compound & symmetry & theory & result \\
\hline
TlMo6O17 & P-3m1 & HSE06 hybrid DFT & sizes of the largest moments within atomic spheres (Mo) 0.28 μB; sizes of the largest moments within atomic spheres (O) 0.12 μB \\
AuF2 & Immm & HSE06 hybrid DFT & sizes of the largest moments within atomic spheres (Au) 0.57 μB \\
FeV$_{2}$O$_{6}$ & C2/c, #15 & HSE06 hybrid DFT & sizes of the largest moments within atomic spheres (Fe) 3.45 μB \\
CoTi(PO$_{4}$)$_{2}$ & P-1, #2 & HSE06 hybrid DFT & sizes of the largest moments within atomic spheres (Co) 2.59 μB \\
C$_{16}$H$_{26}$Cu$_{2}$N$_{4}$O$_{12}$ & P-1, #2 & HSE06 hybrid DFT & sizes of the largest moments within atomic spheres (Cu) 0.76 μB \\
TaNb$_{3}$Te$_{8}$ & P-6m2, #187 & HSE06 hybrid DFT & sizes of the largest moments within atomic spheres (Nb) 0.68 μB; sizes of the largest moments within atomic spheres (Ta) 0.42 μB \\
CrSnO$_{4}$ & I-4m2, #119 & HSE06 hybrid DFT & sizes of the largest moments within atomic spheres (Cr) 1.86 μB; sizes of the largest moments within atomic spheres (O) 0.13 μB \\
Mn3SnCl8 & R-3m & HSE06 hybrid DFT & sizes of the largest moments within atomic spheres (Mn) 4.52 μB \\
orthorhombic C3H7CoNO7 & P212121 & HSE06 hybrid DFT & sizes of the largest moments within atomic spheres (Co) 2.64 μB \\
K2Fe(HPO4)(H2PO4)F2 & P21 & HSE06 hybrid DFT & sizes of the largest moments within atomic spheres (Fe) 4.11 μB \\
Y$_{3}$WO$_{7}$ & C222$_{1}$, #20 & HSE06 hybrid DFT & sizes of the largest moments within atomic spheres (W) 0.43 μB \\
AgTeSeO$_{6}$ & P-31c, #163 & HSE06 hybrid DFT & sizes of the largest moments within atomic spheres (Se) 0.12 μB; sizes of the largest moments within atomic spheres (O) 0.12 μB \\
TlCdVCl$_{6}$ & C2/c, #15 & HSE06 hybrid DFT & sizes of the largest moments within atomic spheres (V) 1.75 μB \\
monoclinic Ca2CrRuO6 & #14 & HSE06 hybrid DFT & sizes of the largest moments within atomic spheres (Cr) 2.35 μB; sizes of the largest moments within atomic spheres (Ru) 1.59 μB; sizes of the largest moments within atomic spheres (O) 0.11 μB \\
GaRh$_{3}$O$_{6}$ & P2/m, #10 & HSE06 hybrid DFT & sizes of the largest moments within atomic spheres (Rh) 0.53 μB \\
Al$_{3}$Sn(BO$_{3}$)$_{4}$ & R32, #155 & HSE06 hybrid DFT & sizes of the largest moments within atomic spheres (Sn) 0.23 μB \\
Rb$_{2}$MnCl$_{4}$F$_{2}$ & I4/mmm, #139 & HSE06 hybrid DFT & sizes of the largest moments within atomic spheres (Mn) 2.70 μB \\
NaCr$_{2}$Cl$_{6}$ & C2/m, #12 & HSE06 hybrid DFT & sizes of the largest moments within atomic spheres (Cr) 3.16 μB \\
Mn$_{5}$(PO$_{4}$)$_{2}$(P$_{2}$O$_{7}$)$_{2}$ & P2$_{1}$/c, #14 & HSE06 hybrid DFT & sizes of the largest moments within atomic spheres (Mn) 3.78 μB \\
Sr$_{6}$FeTi$_{3}$O$_{14}$ & P4mm, #99 & HSE06 hybrid DFT & sizes of the largest moments within atomic spheres (Fe) 3.51 μB \\
Ba$_{6}$AsSe$_{3}$S$_{2}$ & C2/m, #12 & HSE06 hybrid DFT & sizes of the largest moments within atomic spheres (As) 0.58 μB \\
CaLa$_{7}$Mn$_{8}$O$_{24}$ & Pm, #6 & HSE06 hybrid DFT & sizes of the largest moments within atomic spheres (Mn) 3.45 μB \\
Na$_{2}$MnGeO$_{4}$ & Pc, #7 & HSE06 hybrid DFT & sizes of the largest moments within atomic spheres (Mn) 4.05 μB \\
Na$_{2}$Mn(AsO$_{4}$)(CO$_{3}$) & P2$_{1}$/m, #11 & HSE06 hybrid DFT & sizes of the largest moments within atomic spheres (Mn) 3.39 μB \\